## monoclinic NbO₄Y [P2/c], (001) surface plane, 10.5 Å thick
GGA-PBEsol results
mean distance to the nearest neighbour: 1.940 Å
distance between the film's outermost nuclei: 9.874 Å
shortest distance between two atoms: 1.831 Å

## 4H-Ag, (0001) surface plane, 11.7 Å thick
GGA-PBEsol results
mean distance to the nearest neighbour: 2.853 Å
distance between the film's outermost nuclei: 9.286 Å
shortest distance between two atoms: 2.852 Å